According to rev-vdW-DF2, YHBrI (P63mc) has a formation energy per atom of -1.66 eV/atom.
At the HSE06 hybrid DFT level, Ta2V2CN (P3m1) shows a formation energy per atom of -0.79 eV/atom.
At the PET-MAD-S 1.6 (machine-learned potential) level, Hg6SeTe5 (Pmm2) shows a formation energy per atom of -0.22 eV/atom.
According to MACE-MPA-0 (machine-learned potential), Ba10CaLa (I4/mmm) has a formation energy per atom of 0.05 eV/atom.
According to DFT-LDA, Ti2Ge (P4/nmm) has a formation energy per atom of -0.67 eV/atom.
At the r2SCAN meta-GGA level, In4NP3 (Amm2) shows a formation energy per atom of -0.18 eV/atom.
According to SevenNet-l3i5 (machine-learned potential), CaTlInBr4 (Cm) has a formation energy per atom of -1.40 eV/atom.
At the PET-OMat-S (machine-learned potential) level, RbYS2 (R3m) shows a formation energy per atom of -1.86 eV/atom.
At the MS2 level, LiHfRhGe (F-43m) shows a formation energy per atom of -0.74 eV/atom.
At the r2SCAN meta-GGA level, TiGaB (P-6m2) shows a formation energy per atom of -0.34 eV/atom.
According to PET-OMat-S (machine-learned potential), ScBiSe (I4/mmm) has a formation energy per atom of -0.85 eV/atom.
According to optB88-vdW, Rb2K2Sr3CaSb4 (Fmm2) has a formation energy per atom of -0.84 eV/atom.
According to r2SCAN+D3(BJ), HfTi4S3Se7 (P3m1) has a formation energy per atom of -1.42 eV/atom.
At the DFT-LDA level, InCu3S2 (C2/m) (remark: doubtful: it includes the strain energy of another functional's geometry) shows a formation energy per atom of -0.19 eV/atom.
At the HSE06 hybrid DFT level, Cd4Pb2Se3STe2 (C2) shows a formation energy per atom of -0.55 eV/atom.
According to WC, Sr4AuGa (P4/mmm) has a formation energy per atom of -0.44 eV/atom.
At the PET-OMat-S (machine-learned potential) level, Pb5C3Ge2 (I-4m2) shows a formation energy per atom of 1.05 eV/atom.
According to DFT (PBEsol), Ba2Cl5 (Ibam) has a formation energy per atom of -2.23 eV/atom.
According to DFT-LDA, GaAlSTeSe (P1) has a formation energy per atom of -0.67 eV/atom.
At the HSE06 hybrid DFT level, Ir6Zn3Al2Ga (Immm) shows a formation energy per atom of -0.68 eV/atom.
According to DFT (PBEsol), Zr6AlN (R-3) has a formation energy per atom of -0.58 eV/atom.
According to BEEF-vdW, Cd3In2GaBi3S3 (Cm) (remark: doubtful: it includes the strain energy of another functional's geometry) has a formation energy per atom of -0.25 eV/atom.
According to r2SCAN+D3(BJ), Ga2Al2PAs3 (Cm) has a formation energy per atom of -0.54 eV/atom.
At the SOGGA level, TiNbGe (P4/nmm) shows a formation energy per atom of -0.60 eV/atom.